{"compound": "a-InGaZnO4", "system": "O atom (bonded to 1 In, 1 Ga and 1 Zn; to 2 In, 1 Ga and 1 Zn without the defect; 2.64 Å from the defect) at an O vacancy holding one H (charge +1; as H on metal; the missing O was bonded to 2 In and 1 Zn; nearest metals In at 2.0 Å, In at 2.2 Å, Zn at 2.6 Å, Ga at 3.4 Å and Ga at 3.6 Å)", "method": "r²SCAN", "remark": "such values missed their lab check; a learned potential made the glass; includes a lasting rearrangement of the glass", "C_Q(¹⁷O) [MHz]": 3.99, "ηQ": 0.15}